Calculated properties

crystal & case & theory & adsorbate O–H bond length [Å] \\
\hline
CH$_{3}$CHOH adsorbed on Ru(0001) precovered with 2,4-dimethylpentadienyl at 1.3 per nm² & 1.59 nm² cell, dmpd: 2,4-dimethylpentadienyl & rev-vdW-DF2 & 0.99 \\